Calculated properties

OH/H-terminated Si(100)-(2×1) (one of each per dimer, all OH on the same side of the dimer row), B atom (bonded to 3 F, and to O of the surface) of intact adsorbed BF3, adsorption density 0.85 nm⁻²; r2SCAN+rVV10; min. B-F bond distance 1.35 Å; max. B-F bond distance 1.39 Å; r(B_ads–O_surf) 1.60 Å; height relative to the topmost heavy atom of the surface before adsorption 0.8 Å
bare non-crystalline InGaZnO4, B atom (bonded to 3 F, and to O of the surface) of intact adsorbed BF3, adsorption density 0.86 nm⁻²; r2SCAN+rVV10 (remark: one small patch, and a learned potential made the glass); min. B-F bond distance 1.34 Å; max. B-F bond distance 1.54 Å; r(B_ads–O_surf) 1.49 Å; height relative to the topmost heavy atom of the surface before adsorption 0.7 Å
clean Mo(110) surface, B atom (bonded to 3 F, and to 3 Mo of the surface) of intact adsorbed BF3, adsorption density 0.89 nm⁻²; r2SCAN+rVV10; min. B-F bond distance 1.39 Å; max. B-F bond distance 1.41 Å; closest B–Mo contact distance to the surface 2.47 Å; distance from B to the farthest surface Mo atom bonded to it 2.57 Å; height relative to the topmost heavy atom of the surface before adsorption 2.0 Å